DFT results

LaMg9Zn2 [No. 141] | DFT-r2SCAN | La 5d orbital occupancy per atom 3.0 | La 5d-band center vs. EF (occupied states) -1.35 eV | La 4f orbital occupancy per atom 0.1 | La 4f-band center vs. EF (occupied states) -0.91 eV | Zn 3d orbital occupancy per atom 10 | Zn 3d-band center vs. EF (occupied states) -7.53 eV
BaPdZrS3 [No. 11] | DFT-r2SCAN | Ba-site Vzz -7.27 ×10²¹ V/m² | (Vxx − Vyy)/Vzz at the Ba site 0.05 | magnitude of the Ba quadrupole coupling constant 41.5 MHz | highest Ba NQR frequency 20.8 MHz | Zr-site Vzz -6.28 ×10²¹ V/m² | (Vxx − Vyy)/Vzz at the Zr site 0.69
BaCuGe [No. 187] | DFT-r2SCAN | plasma frequency ωp 4.22 eV | r.m.s. Fermi speed 5.06 ×10⁵ m/s | resistivity–mean free path product (ρλ) 17.4 ×10⁻¹⁶ Ω m² | minimum plasma frequency 1.41 eV | highest plasma frequency ωp in any direction 5.07 eV | ρ0λ along the best axis 12.4 ×10⁻¹⁶ Ω m²
La4Cu3Zn [Pmm2] | DFT-r2SCAN | plasma frequency ωp 3.13 eV | r.m.s. Fermi speed 3.20 ×10⁵ m/s | resistivity–mean free path product (ρλ) 17.3 ×10⁻¹⁶ Ω m² | minimum plasma frequency 2.83 eV | highest plasma frequency ωp in any direction 3.45 eV | ρ0λ along the best axis 15.0 ×10⁻¹⁶ Ω m²